Calculated properties

| crystal | case | method | remark | result |
|---|---|---|---|---|
| F on O's site in amorphous In-Zn oxide (In:Zn = 5:1) | at an O site originally bonded to In at 2.10 Å, In at 2.11 Å, In at 2.15 Å, Fermi level at the conduction band minimum, against ½F2 and ½O2 | HISS | a learned potential made the glass; not checked against measurements; one site in one model; may include the glass's own relaxation | energy of formation for charge state +1 -1.29 eV |
| Ni(tmeda) adsorbed on Si-terminated NiSi2(111) | tmeda: tetramethylethylenediamine | optB88-vdW//rev-vdW-DF2 | the same calculation in rev-vdW-DF2 missed its lab check | formation energy referenced to solid Ni and gas-phase CH4, NH3 and H2 3.78 eV |